| Compound | Symmetry | Case | Theory | Result |
|---|---|---|---|---|
| thortveitite-type Sc2Ge2O7 | - | -3% (100) biaxial strain | optB88-vdW | energy relative to the unstrained cell 13.28 meV/atom; mean in-plane stress, positive in tension -5.559 GPa |
| Mg2BrI3 | Pm | under uniaxial strain of +3% in the [010] direction | DFT-LDA | energy relative to the unstrained cell 3.769 meV/atom; uniaxial stress, positive in tension 1.276 GPa |
| Sr2SnO2SeS | Cm | -1% (100) biaxial strain | GGA-PBEsol | energy relative to the unstrained cell 1.506 meV/atom; mean in-plane stress, positive in tension -1.206 GPa |
| Ga2Al3As5 | Cm | under uniaxial strain of -0.8% in the [100] direction | GFN1-xTB (tight binding) | energy relative to the unstrained cell 0.416 meV/atom; uniaxial stress, positive in tension -0.733 GPa |
| Ti3Mo2 | R-3m | -1% (0001) biaxial strain | MACE-MPA-0 (machine-learned potential) | energy relative to the unstrained cell 2.213 meV/atom; mean in-plane stress, positive in tension -2.157 GPa |
| Mg5S4Te | I-4m2 | -2% biaxial strain in the (001) plane | SG4 | energy relative to the unstrained cell 2.414 meV/atom; mean in-plane stress, positive in tension -0.826 GPa |
| K2Li2ThO4 | C2/m | -2.25% (001) biaxial strain | PET-MAD-S 1.6 (machine-learned potential) | energy relative to the unstrained cell 5.513 meV/atom; mean in-plane stress, positive in tension -2.382 GPa |
| CdAl4As4S | R3m | ε_biax = +1.5% in the (0001) plane, all other strains zero | r2SCAN meta-GGA | energy relative to the unstrained cell 5.433 meV/atom; mean in-plane stress, positive in tension 2.487 GPa |
| CaF2 | Fm-3m | +3.38% shear strain between [001] and [110] | vdW-DF | energy relative to the unstrained cell 1.507 meV/atom; shear stress 0.988 GPa |
| chalcopyrite MgSiP2 | I-42d | +1% uniaxial strain along [110] | BLYP | energy relative to the unstrained cell 0.608 meV/atom; uniaxial stress, positive in tension 0.895 GPa |
| kesterite Cu2ZnSnS4 | - | +3% strain along the [001] axis, no transverse cell relaxation | GGA-PBEsol | energy relative to the unstrained cell 5.593 meV/atom; uniaxial stress, positive in tension 3.030 GPa |
| Ag2HgSnS4 | I-42m | +1% uniaxial strain along [001] | MACE-MPA-0 (machine-learned potential) | energy relative to the unstrained cell 0.173 meV/atom; uniaxial stress, positive in tension 0.227 GPa |
| β-Ga2O3 | C2/m | +2.4% (100) biaxial strain | r²SCAN+D4 | energy relative to the unstrained cell 9.265 meV/atom; mean in-plane stress, positive in tension 5.855 GPa |
| BaYSe2F | P4/mmm | -2% (001) biaxial strain | rev-vdW-DF2 | energy relative to the unstrained cell 10.76 meV/atom; mean in-plane stress, positive in tension -3.294 GPa |
| hexagonal-diamond Ge | P63/mmc | +2.4% biaxial strain in the (0001) plane, other dimensions held | GGA-PBEsol | energy relative to the unstrained cell 13.04 meV/atom; mean in-plane stress, positive in tension 3.599 GPa |
| InGeS3 | C2/m | -2% (001) biaxial strain | rVV10 | energy relative to the unstrained cell 3.285 meV/atom; mean in-plane stress, positive in tension -1.135 GPa |
| Ti2Sn3S7Se3 | P3m1 | under uniaxial strain of -1.5% in the [11-20] direction | r²SCAN+D3(BJ) | energy relative to the unstrained cell 2.038 meV/atom; uniaxial stress, positive in tension -1.964 GPa |
| Cd4ZnSeTe4 | I-4m2 | ε_biax = -2.25% in the (001) plane, all other strains zero | Stillinger-Weber (force field) | energy relative to the unstrained cell 10.86 meV/atom; mean in-plane stress, positive in tension -2.530 GPa |
| MgZn4Se3Te2 | Cm | +2% (001) biaxial strain | r2SCAN meta-GGA | energy relative to the unstrained cell 5.169 meV/atom; mean in-plane stress, positive in tension 1.582 GPa |
| Sr2ScSbO6 | I4/m | -0.8% (110) biaxial strain | r2SCAN meta-GGA | energy relative to the unstrained cell 1.846 meV/atom; mean in-plane stress, positive in tension -2.885 GPa |
| Pb3SnS4 | R-3m | ε_biax = +2.4% in the (0001) plane, all other strains zero | DFT-LDA | energy relative to the unstrained cell 12.01 meV/atom; mean in-plane stress, positive in tension 3.155 GPa |
| RbLi2SbBr6 | R-3 | ε_biax = +1.6% in the (0001) plane, all other strains zero | mBEEF | energy relative to the unstrained cell 3.575 meV/atom; mean in-plane stress, positive in tension 0.869 GPa |
| SnSi7 | Cm | -0.8% (001) biaxial strain | GFN1-xTB (tight binding) | energy relative to the unstrained cell 1.306 meV/atom; mean in-plane stress, positive in tension -1.145 GPa |
| γ′-GaSe | R-3m | -4.5% biaxial strain in the (0001) plane | r²SCAN+D3(BJ) | energy relative to the unstrained cell 43.52 meV/atom; mean in-plane stress, positive in tension -6.717 GPa |
| Nb3Ir | Pm-3n | +1% biaxial strain in the (001) plane | MACE-MPA-0 (machine-learned potential) | energy relative to the unstrained cell 4.071 meV/atom; mean in-plane stress, positive in tension 3.701 GPa |
| ScAg3As2O8 | C2/m | under uniaxial strain of +3% in the [010] direction | TM | energy relative to the unstrained cell 3.862 meV/atom; uniaxial stress, positive in tension 3.277 GPa |
| NaLuPo2 | R-3m | under uniaxial strain of +2.4% in the [11-20] direction | vdW-DF-C09 | energy relative to the unstrained cell 2.996 meV/atom; uniaxial stress, positive in tension 1.232 GPa |
| Cu2Au2Ag | C2/c | +1.5% biaxial strain in the (001) plane | EAM (force field) | energy relative to the unstrained cell 4.251 meV/atom; mean in-plane stress, positive in tension 2.888 GPa |
| K2Ca2BiAs | P4mm | +1.5% biaxial strain in the (001) plane, other dimensions held | GGA-PBEsol | energy relative to the unstrained cell 2.195 meV/atom; mean in-plane stress, positive in tension 0.632 GPa |
| Al2AsSb | P3m1 | -2.4% (10-10) biaxial strain | DFT-LDA | energy relative to the unstrained cell 12.38 meV/atom; mean in-plane stress, positive in tension -3.335 GPa |
| In3Ga2AsSb4 | R3m | under uniaxial strain of -2.25% in the [0001] direction | SOGGA | energy relative to the unstrained cell 3.881 meV/atom; uniaxial stress, positive in tension -1.766 GPa |
| Ta3Rh5 | Cmmm | -1.6% (001) biaxial strain | MACE-MPA-0 (machine-learned potential) | energy relative to the unstrained cell 7.091 meV/atom; mean in-plane stress, positive in tension -4.736 GPa |